Calculated properties

* hexagonal yttrium scandate in P63/mmc: SevenNet-l3i5 (machine-learned potential) E_form -3.52 eV per atom
* tetragonal Sn5S2Se3 in I4/mmm: PET-MAD-S 1.6 (machine-learned potential) E_form -0.41 eV per atom
* tetragonal Ru4NiPd3Si4 in I-42m: LDA (remark: doubtful: it includes the strain energy of another functional's geometry) E_form -0.35 eV per atom
* GaInS3 in Cmc21: rVV10 E_form -0.73 eV per atom
* cubic ScRhNiCd in F-43m: RPA@r2SCAN E_form -0.48 eV per atom
* monoclinic TaTi3Si2Ge2 in Pm: rMS-RPBEl (remark: doubtful: it includes the strain energy of another functional's geometry) E_form -0.57 eV per atom
* rhombohedral Be3CdZn3S7 in R3m: vdW-DF3-opt2 (remark: doubtful: it includes the strain energy of another functional's geometry) E_form -0.94 eV per atom
* monoclinic Cd5ZnTe2S2Se2 in Cm: HSE E_form -0.70 eV per atom